Pd₁₂Ti₃Zr (P-3m1) / rev-vdW-DF2 (remark: doubtful: it includes the strain energy of another functional's geometry) / enthalpy of mixing ΔH_mix from the P63/mmc end members TiPd₃ and ZrPd₃: 7.751 meV/atom